Simulation summary

NaCoGaF6 (No. 163)
functional: DFT-HSE06
calculated lowest direct bandgap: 5.14 eV

KNaAgPS4 (No. 82)
functional: DFT-HSE06
calculated lowest direct bandgap: 3.24 eV
calculated E_gap with SO coupling: 3.20 eV